First-principles data

Hf2SiGeO8 (space group P-1)
functional: DFT-PBEsol
alloy formation enthalpy from the C2/m parent compounds Si3GeO8 and Hf3GeO8: 62.86 meV per atom
hole effective mass (harmonic mean over directions): 1.980 m_0